Crystal; Space group; System; Theory; Remark; Result
Ge(110), with one H on each top Ge atom; -; etch step (*Ge)(*GeH)2GeI + I(g) → (*GeH)2GeI2 + *Ge• (I• breaking the Ge-Ge back bond), 1.36 nm² cell; rev-vdW-DF2//r2SCAN+rVV10; "r2SCAN+rVV10 missed its lab check on barriers; semilocal DFT tends to lower or remove radicals' barriers"; "activation energy from the adsorbed state 0.25 eV; reverse activation energy 0.31 eV"
adsorbed SiHI2 on the Ni-terminated δ-phase Ni2Si(100) slab (lattice parameters b < a < c) with a preadsorbed Si coverage of 15.3 nm⁻²; -; 1.05 nm² cell; rev-vdW-DF2; -; "shortest silicon-silicon bond from adsorbate to surface 2.36 Å; longest I–Si bond in the adsorbed species 2.51 Å; Si–H bond length in the adsorbate 1.50 Å"
SiH3SiH2SiH2 adsorbed on Ni/Si-terminated NiSi(111) precovered with 1.7 CH2CHCH2 per nm²; -; 1.16 nm² cell; rev-vdW-DF2; -; "shortest silicon-silicon bond from adsorbate to surface 2.37 Å; Si–H bond length in the adsorbate 1.50 Å; Si-Si bond length of the adsorbed species 2.36 Å"
amorphous In-Zn oxide (In:Zn = 1:3); -; "Zn atom (bonded to 4 O; 3.82 Å from the defect) at an O vacancy (charge +2; the missing O was bonded to 1 In and 3 Zn; nearest metals Zn at 2.3 Å, Zn at 2.3 Å, Zn at 2.5 Å, In at 2.5 Å and Zn at 3.1 Å)"; r2SCAN meta-GGA; "such values missed their lab check; a learned potential made the glass; includes a lasting rearrangement of the glass"; "electric quadrupole interaction constant C_Q(⁶⁷Zn) 23.3 MHz; electric field gradient asymmetry parameter 0.69"
CdTe; -; cadmium-on-tellurium antisite defect, charge 0, atom: Te with 4 Cd at 2.81 to 3.56 Å, 2.4 Å from the defect; PBEsol ΔSCF on r2SCAN geometries; such values missed their lab check, which had only other elements; Te 3d BE shift vs. pristine crystal -0.19 eV
the reaction Si3H8* → SiH3SiHSiH3* + H* on Si-terminated tetragonal WSi2(112) precovered with 4.8 CH3 per nm²; -; 1.24 nm² cell; optB88-vdW//rev-vdW-DF2; "the same calculation in rev-vdW-DF2 missed its lab check on clean surfaces' barriers; the barrier may be too high, as the path starts above the reactants' lowest state; the surface itself rearranges; the layer rearranges into a higher form than its reference, and a lower one may exist"; "activation barrier relative to the adsorbed reactant 1.31 eV; ETS relative to the gas-phase reactant 0.79 eV; transition-state destabilization relative to the clean surface, both energies referenced to the gas (positive = less stable) 1.03 eV"
chlorinated monoclinic HfO2(-111), with 9.2 Cl per nm²; -; reaction Hf* + 4 Cl* + CH3COOH(g) → Hf vacancy + HfCl3(CH3COO)(g) + HCl(g) at a top Hf atom (originally bonded to 4 O and 3 Cl), 1.31 nm² cell; rev-vdW-DF2//r2SCAN+rVV10; "r2SCAN+rVV10 missed its lab check on which materials etch; includes the strain of a crowded layer; may include a rearrangement of the surface"; overall ΔE per removed atom 0.79 eV
Ge DB (Si3≡Ge•) near the relaxed-Si0.75Ge0.25(001)/SiO2 interface; -; 0.5 Å into the Si0.75Ge0.25 from interface 2, total charge +1, reaction: Ge-H → bare Ge + H in a nearby bond; r2SCAN meta-GGA; "one path at one site in one model; the products have a lower arrangement; the same calculation in HSE06 missed its lab check"; reverse activation energy 0.53 eV
amorphous SiO2 with 4.1×10¹⁴ OH/cm²; -; "reaction O-H* + O-Fe(iPr-amd)* → (O)2Fe* + HiPr-amd (later ligand exchange; following O-H* + Fe(iPr-amd)2 → O-Fe(iPr-amd)* + HiPr-amd; the grafted Fe is bonded to one O of the surface; iPr-amd = N,N'-diisopropylacetamidinato), 1.45 nm² cell"; ωB97M-V//r2SCAN+rVV10; "not checked against measurements; one patch of a glass that a learned potential made"; reaction energy to the separated products at the best site found 1.16 eV
zinc-blende GaAs; F-43m; B on Ga's site next to Sn on Ga's site, charge +1, atom: Sn with 4 As at 2.59 to 2.63 Å, part of the defect; r2SCAN meta-GGA; -; ground-state q_Bader(Sn) 0.80 e
gaseous La(NH2)(NEtMe)2⁺; -; doublet, cation of: amidobis(ethylmethylamido)lanthanum; ωB97X-D3(BJ); -; "lowest Hirshfeld spin population on one ethylmethylamido ligand 0.00; highest Hirshfeld spin population on one ethylmethylamido ligand 0.96"
CH3CH2I* → CH2CH2I* + H* on Cp-precovered Mo(110) (2.3 Cp/nm²); -; 1.75 nm² cell; optB88-vdW//rev-vdW-DF2; "not checked against measurements; an adsorbed state may be short-lived"; reaction energy at infinite separation of the adsorbed species 0.13 eV
Br/CoSi2(111) (Si-Co-Si trilayer termination) at 0.9 Br nm⁻², from the clean surface; -; removal of one surface atom as Co(g), 1.10 nm² cell; r2SCAN+rVV10; "not checked against measurements; an upper bound"; energy of removal at the most favourable site found, using surface ligands where any are needed 6.09 eV
Ta; Im-3m; random substitution of tantalum by tungsten, 25.0 per 100 lattice sites; r2SCAN on PBEsol geometries; -; N(EF) 0.95 states/(eV atom)
amorphous In-Zn oxide (In:Zn = 2:1); -; "H atom (of a hydroxyl; nearest O at 0.979 and 2.22 Å; its O has Zn at 1.96 Å (which has 4 O), Zn at 2.06 Å (4 O), In at 2.24 Å (5 O)) at interstitial H (charge -1; as a hydroxyl; nearest metals Zn at 2.2 Å, In at 2.3 Å, In at 2.4 Å, In at 2.6 Å and Zn at 2.7 Å)"; HSE06 on r2SCAN geometries; "such values missed their lab check, which had only other elements; a learned potential made the glass; it may ionize in a larger cell; metals trap two of the electrons, and in HSE06 such forms are almost never as stable as charge +1; includes a lasting rearrangement of the glass"; "C_Q(²H) 0.257 MHz; electric field gradient asymmetry parameter 0.08"
interstitial O near the a-Al2O3/a-SiO2 interface; -; 3.4 Å into the amorphous Al2O3 from interface 1, bonded to 1 O + 1 Si at charge +1, bonded to 2 Si at charge -2; TASK; "one site in one model; a metastable level in HSE06; the defect moves or rebonds away from this site; its depth differs with its charge; the same calculation in HSE06 missed its lab check"; Fermi level above the amorphous Al2O3 VBM at which charge states 0 and -1 have equal formation energy 1.92 eV
clean (111) surface of iridium; -; "band of the skeletal bend at N bonded to two C and two Ir (mixed with the antisymmetric Ir-N stretch of N bonded to two C and two Ir; skeletal bend at Ir bonded to 9 Ir and N; the 2nd highest in wavenumber of 3 such; one mode per cell) at the reacting site before the step SiMe3* → SiMe2* + Me* (earlier: SiMe3(NMe2) dissociates at its bond to NMe2), 1.0 nm² cell"; DFT (PBEsol); not checked against measurements; infrared intensity per cell for polarization perpendicular to the surface 0.0 km/mol
amorphous In-Ga-Zn oxide (In:Ga:Zn = 1:1:4); -; "Zn atom (with a share of the trapped electrons; neighbours O at 2.04, 2.07 and 2.11 Å; nearest metal Zn at 2.67 Å; 1.57 Å from the defect) at an O vacancy with one H 3.4 Å away (charge -1; as H on metal; the missing O was bonded to 1 Ga and 2 Zn; the metals nearest to the vacant site are Zn at 1.6 Å, Zn at 1.7 Å, Zn at 2.1 Å, Zn at 2.2 Å and Zn at 3.3 Å)"; HSE06 ΔSCF on r2SCAN geometries; "not checked against measurements; a learned potential made the glass; it may ionize in a larger cell; metals trap two of the electrons, and in HSE06 such forms are almost never as stable as charge +1; includes a lasting rearrangement of the glass; without the cell's charged background, about 0.2 eV higher per unit of positive charge"; Zn 2p core-level binding energy shift relative to the Zn average in the defect-free film -0.08 eV
(111) face of bare aluminum; -; ordered monolayer of the phosphonic acid C2H7O3P (R-PO(OH)2 → RPO3H* + ½ H2, R = ethyl); BEEF-vdW on rev-vdW-DF2 geometries; "not checked against measurements; a thicker slab binds a little more weakly; a small difference, which magnifies errors"; "grafting energy per additional molecule between grafting densities of 3.63 and 4.15 nm⁻² (negative = favourable) -1.9 eV; grafting energy per additional molecule between grafting densities of 4.15 and 4.84 nm⁻² (negative = favourable) -1.3 eV"
NH2- and NH-terminated a-Si3N4 (rearranged structure); -; one impact of a neutral 50 eV Ar atom, incident at 75° from the normal, on a line that passes 0.93 Å from H 0.8 Å below the top and 1.55 Å from N 1.4 Å below the top, slab at 0 K, at the moment of the greatest force on the projectile; RPBE on r2SCAN geometries; "not checked against measurements; one trajectory, not a mean; a learned potential made the glass"; potential energy change ΔE_pot from the resting slab and far-off projectile 5.72 eV
the product complex of the gas-phase abstraction RuF5 + GeH3 → RuF4 + GeH3F; -; quintet; PBE0-D3(BJ)//ωB97X-D3(BJ); not checked against measurements; enthalpy at 298 K with respect to the infinitely separated reactants -330.9 kJ/mol
fluorinated rutile SnO2(110) surface with F coverage of 9.3 nm⁻²; -; reaction Sn* + 4 F* + N2H4(g) → Sn vacancy + SnF4(N2H4)(g) at a top Sn atom (originally bonded to 5 O and 1 F), 1.29 nm² cell; r2SCAN+rVV10; "not checked against measurements; sensitive to the slab's thickness"; overall ΔE per removed atom 4.48 eV
Si3Ge in the P-4m2 structure with 6.25% substitution of Ge by Mg (7.5×10²⁰ cm⁻³); -; ordered alloy, periodic array of neutral dopants, at the undoped r2SCAN lattice, no spin-orbit coupling; HSE06 on r2SCAN geometries; "not checked against measurements; its carriers are neither clearly free nor bound"; "energy of the conduction valley at 0.33 along Γ→Z above the CBM, undoped host 0.179 eV; change on doping in the energy of the conduction valley at 0.33 of the way from Γ to Z relative to the band edge -0.035 eV"
OsAl; Pm-3m; Zn migration by the vacancy mechanism, on Al's site, paired with a vacancy of Al; RPBE on r2SCAN geometries; "not checked against measurements; in the lowest pair an atom of Os has filled the Al vacancy and left its own site empty"; solute–vacancy binding enthalpy at 0 K (positive when the pair is bound) 0.27 eV